Computed values

With r²SCAN, we obtain for Hf_Si-F_O in α-quartz silica in P3_221 (net charge +1 e) a Bader charge of one O atom 3.7 Å from the defect center of -1.60 e, an average net Bader charge of 3 oxygen atoms at a distance of 3.8 Å from the defect centre of -1.61 e, an average net Bader charge of 2 oxygen atoms at a distance of 4.2 Å from the defect centre of -1.61 e, a Bader charge of one Si atom 4.5 Å from the defect center of 3.21 e, a Bader charge of one Si atom 4.6 Å from the defect center of 3.22 e and a Bader charge of one Si atom 4.7 Å from the defect center of 3.23 e.
With r2SCAN+rVV10, we obtain for the reaction Al-N + H2 → Al-H + H-N of one molecule with one Al-N bond in AlN (amorphous) (at one 2.04 Å bond picked for a low transition state, with the attacked Al bonded to 4 N, and the leaving N to 4 Al at angles of 87°, 114° and 116° to the bond, with the molecule beside it, before it reacts) (remark: a learned potential made the glass) an Al–N distance (attacked atom to leaving atom) of 2.07 Å, an Al–H attack distance (target atom to the attacking atom of the molecule) of 2.45 Å, a r(attacking H···transferred H) of 0.75 Å and an interatomic distance between the departing N and the migrating H of 2.21 Å.